Within revPBE, zinc-blende SiSn (+2% axial strain in the [111] direction) is found to have an energy relative to the unstrained cell of 3.619 meV/atom and a uniaxial stress, positive in tension of 1.995 GPa.
Within PET-OMat-S (machine-learned potential), tetragonal ThRh$_{2}$Si$_{2}$ (space group #139) (ε$_{biax}$ = +2.4% in the (100) plane) is found to have an energy relative to the unstrained cell of 14.75 meV/atom and a mean in-plane stress, positive in tension of 5.565 GPa.
Within rigid-ion Morse (force field), orthorhombic Sn$_{3}$SiO$_{8}$ (space group #47) (ε$_{biax}$ = +2% in the (010) plane) is found to have an energy relative to the unstrained cell of 12.51 meV/atom and a mean in-plane stress, positive in tension of 8.738 GPa.
Li4SiGeO6 (space group Cm) (-2.4% uniaxial strain along [001]) was studied in rigid-ion Morse (force field), where its energy relative to the unstrained cell equals 1.983 meV/atom and its uniaxial stress, positive in tension equals -2.438 GPa.
Within DFT-PBEsol, Pb2STe (space group Pmm2) (+1.5% biaxial strain in the (100) plane) is found to have an energy relative to the unstrained cell of 3.155 meV/atom and a mean in-plane stress, positive in tension of 1.069 GPa.
Within vdW-DF, a 2D sheet of WMoS$_{4}$ (+1% in-plane uniaxial strain perpendicular to the shortest lattice vector) is found to have an energy relative to the unstrained cell of 1.122 meV/atom and a uniaxial stress, positive in tension of 1.165 N/m.
Within PET-MAD-S 1.6 (machine-learned potential), monoclinic HfZr$_{3}$C$_{2}$N$_{2}$ (space group #8) (ε$_{biax}$ = +0.75% in the (100) plane) is found to have an energy relative to the unstrained cell of 1.964 meV/atom and a mean in-plane stress, positive in tension of 3.350 GPa.
rhombohedral PtPd$_{4}$ (space group #166) (+2% axial strain along [0001] at fixed cross-section) was studied in EAM (force field), where its energy relative to the unstrained cell equals 5.102 meV/atom and its uniaxial stress, positive in tension equals 5.333 GPa.
Within DFT-PBEsol, SnSiC2 (space group R3m) (+0.8% biaxial strain in the (0001) plane) is found to have an energy relative to the unstrained cell of 2.021 meV/atom and a mean in-plane stress, positive in tension of 3.160 GPa.
Within PBE+D3(BJ), trigonal elemental selenium (ε$_{biax}$ = +0.8% in the (0001) plane) is found to have an energy relative to the unstrained cell of 0.215 meV/atom and a mean in-plane stress, positive in tension of 0.240 GPa.
rhombohedral ScAlN$_{2}$ (space group #160) (ε$_{biax}$ = +1.5% in the (10$\bar{1}$0) plane) was studied in DFT-PBEsol, where its energy relative to the unstrained cell equals 4.995 meV/atom and its mean in-plane stress, positive in tension equals 4.382 GPa.
Within PET-MAD-S 1.6 (machine-learned potential), trigonal CdZnSSe (space group #156) (sheared by +3.38% between the [0001] and [11$\bar{2}$0] axes) is found to have an energy relative to the unstrained cell of 1.443 meV/atom and a shear stress of 0.574 GPa.
Within PET-OMat-S+D3(BJ) (machine-learned potential), Mo2S3Se (space group P21/m) (-2.4% biaxial strain in the (001) plane) is found to have an energy relative to the unstrained cell of 16.33 meV/atom and a mean in-plane stress, positive in tension of -6.241 GPa.
Within DFT-PBEsol, Y2Sc3N5 (space group R-3m) (-2.25% biaxial strain in the (10-10) plane, other dimensions held) is found to have an energy relative to the unstrained cell of 20.35 meV/atom and a mean in-plane stress, positive in tension of -12.02 GPa.
Within PET-OMAD-S (machine-learned potential), trigonal YGa$_{2}$Al$_{3}$N$_{6}$ (space group #156) (ε$_{biax}$ = +3% in the (11$\bar{2}$0) plane) is found to have an energy relative to the unstrained cell of 21.65 meV/atom and a mean in-plane stress, positive in tension of 9.607 GPa.
Within DFT-PBE, a 2D sheet of ScSbSe$_{2}$Te (+0.5% equibiaxial in-plane strain) is found to have an energy relative to the unstrained cell of 0.288 meV/atom and a mean in-plane stress, positive in tension of 0.432 N/m.